| formula | case | functional | remark | ΔE_B(As 3d) relative to the perfect crystal [eV] |
|---|---|---|---|---|
| B3 AlAs | silicon–vacancy defect pair (Si_Al–V_As), charge 0, atom: As with 3 Al at 2.45 to 2.47 Å and 1 Si at 2.46 Å, 2.5 Å from the defect | PBEsol ΔSCF on r2SCAN geometries | such values missed their lab check; one k-point can split like atoms by about 0.3 eV | 0.00 |